Calculated properties

β-Si3N4(0001) with 6.0 NH2 and 6.0 NH per nm², band of the rock of NH2 bonded to Si (3 modes per cell) at the reacting site after the step N-H* + SiMe3(NMe2) → N-SiMe2(NMe2)* + CH4, 1.5 nm² cell by r²SCAN+rVV10 (remark: not checked against measurements; the product may have lower forms) → IR intensity per cell with the field normal to the surface 18 km/mol
alpha-cristobalite SiO2 (101) surface carrying 4.9 × 10¹⁴ single silanols/cm², band of the O-H stretch of hydrogen-bonded OH bonded to Si (the higher in wavenumber of 2 such; one mode per cell) at the reacting site after the step O-H* + Hf(OiPr)4 → O-Hf(OiPr)3* + iPrOH, cell area 1.6 nm² by r²SCAN+rVV10 (remark: not checked against measurements; the product may have lower forms) → IR intensity per cell with the field normal to the surface 200 km/mol
Si(100)-(2×1), with one H on each dimer atom, band of the skeletal bend at C bonded to three C and N (mixed with the rock of CH3 bonded to C; skeletal bend at Mo bonded to three N and Si; the higher in wavenumber of 2 such; one mode per cell) at the reacting site after the step Si-H* + Mo(NtBu)2(NMe2)2 → Si-Mo(NtBu)2(NMe2)* + HNMe2, 1.2 nm² cell by GGA-PBEsol (remark: not checked against measurements; the product may have lower forms) → IR intensity per cell with the field normal to the surface 0.0 km/mol
Ru(0001) with no preadsorbed species, band of the umbrella of CH3 bonded to Al (one mode per cell) at the reacting site after the step AlMe3 → AlMe2* + Me*, cell area 1.0 nm² by rev-vdW-DF2 (remark: not checked against measurements; the product may have lower forms) → IR intensity per cell with the field normal to the surface 4.1 km/mol
clean hexagonal La2O3(0001), band of the rock of CH3 bonded to Si (the higher in wavenumber of 2 such; 2 modes per cell) at the reacting site after the step SiMe3(NMe2) → SiMe3* + NMe2*, cell area 1.2 nm² by GGA-PBEsol (remark: not checked against measurements; the product may have lower forms; rough, from few k-points) → in-plane IR intensity per cell (x + y) 350 km/mol